First-principles data

Q: What does DFT-HSE06 give for BaZn2O3 (space group Cmc21)?
A: The computed least direct gap is 3.54 eV, the computed band gap with spin-orbit coupling is 3.54 eV, the density is 5.82 g/cm³ and the energy above competing phases is 9 meV/atom.

Task: estimate the r²SCAN+rVV10 result for LaCu2Sb2 (space group Cmcm).
Answer: volume 22.1 Å³/atom

Q: What does DFT-r2SCAN give for ZrPd6Au5 (space group Cmmm)?
A: The volume is 16.4 Å³/atom.

Task: estimate the DFT-r2SCAN result for a neutral vacancy on the strontium sublattice (VSr) in Sr2Ag2In (space group C2/c).
Answer: change of the net moment by a vacancy 0.00 μB

Task: estimate the DFT-r2SCAN result for an isolated Cu impurity in Hf2Zr2N3 (space group C2/m).
Answer: heat of solution of Cu 1.93 eV, heat of solution of Cu at saturation 2.38 eV, change of volume by one atom of Cu 12.5 Å³ and excess of the heat at saturation over that from the element 0.45 eV

Task: estimate the DFT-r2SCAN result for the (31-2) surface of TlAgHgSe3 (space group Cm).
Answer: surface energy 0.23 J/m2

Task: estimate the r²SCAN+rVV10 result for COF2 (space group P-421m).
Answer: density 2.01 g/cm³, energy above competing phases 156 meV/atom and cohesive energy 4.72 eV/atom
As measured, COF2 (phase not stated) has a density of 1.388 g/cm³ (83 K, solid at -190 C).

Q: What does SCAN give for γ-Ba4Ta2O9 (space group P63/m)?
A: The density is 6.64 g/cm³.

Task: estimate the r²SCANh result for Y7ScV8O32 (space group I-4).
Answer: density 4.76 g/cm³ and energy above competing phases 30 meV/atom

Task: estimate the r²SCAN+rVV10 result for the (010) surface of AgH2As3O9 (space group P-1).
Answer: adsorption energy of whole H2 in the try's functional -0.14 eV

Q: What does DFT-r2SCAN give for the (10-10) surface of Zr4GaC3 (space group P63/mmc)?
A: The work function is 3.43 eV.

Task: estimate the a search for hops corrected in HSE06 (with a learned potential, which alone relaxed some or all structures) result for LuWO4 (space group Cmmm) (ion: Cu, by: interstitial, directions: 1).
Answer: migration barrier for interstitial Cu along the easiest path, by HSE06 0.324 eV